[r2SCAN+rVV10] (101)-oriented α-cristobalite SiO₂ with a single-silanol surface concentration of 4.9 × 10¹⁴ cm⁻², Cl atom (bonded to Hf; accepting an H bond from O; Cl-Hf 2.41 Å; one of 2 alike) of intact adsorbed HfCl4, at a coverage of 0.61/nm²: H···A hydrogen-bond length (accepted from O) = 2.54 Å, z − z(top heavy atom of the adsorbate-free surface) = 0.9 Å
[rev-vdW-DF2] CH3CHCHCH2 adsorbed on Mo(110): minimum adsorbate–surface C–Mo distance = 2.19 Å, minimum adsorbate–surface H–Mo distance = 2.07 Å, largest C-H bond length inside the adsorbate = 1.15 Å, d_max(C-C) within the adsorbate = 1.52 Å
[HSE06 hybrid DFT] diamond cubic Si in Fd-3m, interstitial H next to interstitial O, charge 0, spin 1/2, about Cs symmetry, nucleus: Si with 1 O at 1.65 Å and 3 Si at 2.33 to 2.35 Å, 4.47 Å from the atom with the most spin (remark: this charge is never the stable one; probably depends on the cell's size): Voronoi spin population of the atom = 0.010 electrons, s-orbital spin population in the atom's PAW sphere = 0.002 electrons, local p-channel spin population (PAW-sphere projection) = 0.001 electrons
[r2SCAN meta-GGA] amorphous InGaZnO4 (cooled at 3 K/ps), 13 O atoms (those within 4 Å of the defect) at interstitial H (charge -1; as H on metal; nearest metals Zn at 1.6 Å, Ga at 2.0 Å, Zn at 2.2 Å, Zn at 2.8 Å and Ga at 2.9 Å) (remark: not checked against measurements; a learned potential made the glass; usually not the lowest form at this charge; without the cell's charged background, about 0.2 eV higher per unit of positive charge): average O 1s XPS binding-energy shift (initial-state approximation, referenced to the same atoms without the defect) = -0.02 eV
[RPBE//rev-vdW-DF2] the reaction SiH2Cl* → SiH2* + Cl* on Si-terminated PtSi(011) (axes b < a < c) (remark: no saddle, as the path falls straight to the products): energy of the highest point on the proposed path relative to the adsorbed reactant = 0.63 eV
[PBE0-D3(BJ)//ωB97X-D3(BJ)] the gas-phase dissociative electron attachment e⁻ + GaF3(SMe2) → GaF3⁻ + Me2S (remark: not checked against measurements): thermodynamic threshold (T = 0 K) = -0.51 eV
[rev-vdW-DF2] CCOH_ads on rhodium (211): minimum adsorbate–surface C–Rh distance = 2.01 Å, C-C bond length of the adsorbed species = 1.44 Å, r(C–O) within the adsorbate = 1.36 Å, r(O–H) within the adsorbate = 0.98 Å
[r2SCAN+rVV10] bare TiN(100) slab, reaction Ru(EtCp)(dmpd) → Ru(dmpd)* + EtCp* (Ru(EtCp)(dmpd) = (2,4-dimethylpentadienyl)(ethylcyclopentadienyl)ruthenium), 1.16 nm² supercell (remark: crowded by its periodic images): Ru-C interatomic distance at the TS geometry (min. of 5 bonds broken in the reaction) = 2.16 Å, longest of the 5 scissile Ru–C bond lengths in the TS geometry = 3.58 Å, lower bound on the imaginary frequency along the reaction coordinate at the transition state = 47 cm^-1
[r2SCAN-D4//ωB97X-D3(BJ)] gaseous RuBr2⁺, quartet, cation of: ruthenium dibromide (remark: a ground state's spin is unsure): electronic energy difference (sextet minus quartet) = -0.02 eV
[r2SCAN+rVV10] wurtzite-structure GaN with an overall cation-site Sc fraction of 16.7% and the dopants filling adjacent cation layers along c in turn, relaxed lattice, Ga₄₀Sc₈N₄₈ simulation cell: unit-cell dimension a = 3.227 Å, cell parameter c = 5.230 Å
[rev-vdW-DF2] reaction Ru(C2H5)Cp(CO)2(g) + 7 HCOOH(g) → Ru(s) + 16 CO(g) + 12 H2(g) (remark: this method missed its lab check, putting depositions too far uphill): ΔEel for the reaction = 19.06 eV, ΔG_rxn (200 °C, each gas at 1 bar) = 2.66 eV, ΔG_rxn (300 °C, each gas at 1 bar) = -0.09 eV, ΔG_rxn (400 °C, each gas at 1 bar) = -2.85 eV
[PBE0-D3(BJ)/SMD//B3LYP-D4] NH₃-mediated hydrolysis of the Si–Cl bond on halogen-etched silicon in aqueous media (cluster model: Si(SiH₃)₃–Cl), extra explicit waters: 3, etchant: 1 M, mechanism: associative (remark: this method missed its lab check): ΔG(separated reactants → reactant complex) at 25 °C = 27.3 kJ/mol, Gibbs energy of the addition intermediate at 25 °C measured from the isolated reactants = 21.7 kJ/mol, ΔG(separated reactants → product complex) at 25 °C = -43.2 kJ/mol
[rev-vdW-DF2] step Ti(C₂H₅)I₃* + H* → TiI₃* + C₂H₆* on Al₃Ti(110) with Al termination: Ti–C distance in the transition state, breaking bond = 2.35 Å, C-H separation at the saddle point for the nascent bond = 1.53 Å, rigid-slab imaginary frequency at the first-order saddle point, given as a positive number = 762 cm^-1, net charge on the adsorbate at the saddle point (Bader partitioning) = -1.40 e, ZPE correction to the forward barrier = -0.01 eV
[r2SCAN+rVV10] N:ZrO₂ (antipolar Pbca, N on 6.25% of anion sites, compensating V_O on 3.12% of O sites), relaxed lattice, Zr₃₂O₅₈N₄ simulation cell (remark: not checked against measurements; the polar phase is strongly distorted; a more distorted form of the stress-free polar phase is lower): energy referenced to the polar Pca21 structure = -21.2 meV per formula unit
[RPBE-D3//r2SCAN+rVV10] SiCl₂ on hydroxylated monoclinic ZrO₂(1̄11) with 4.5 bridging OH per nm², adsorbed as the whole molecule, 0.75 per square nanometre (remark: not checked against measurements; a bond of the surface opens): adsorbate binding energy Eb (more negative = stronger binding) = -1.95 eV
[PBEsol + Landauer transport] interstitial carbon at the asymmetric 35.4° Σ27 grain boundary (1 4̄ 1)/(1̄1 4̄ 5) in face-centred cubic copper, ML-potential energy ranking 35 of 65 (1 = lowest energy), solute loading 1.23 atoms per nm² (remark: the same calculation in r2SCAN missed its lab check on pure metals' clean boundaries): solute contribution to the specific grain boundary resistance = 0.142 fΩ m², resistance-area product = 0.309 fΩ m², average probability of electron reflection = 26.0 %, Landauer conductance per unit area = 0.8392 ×10¹⁵ S/m²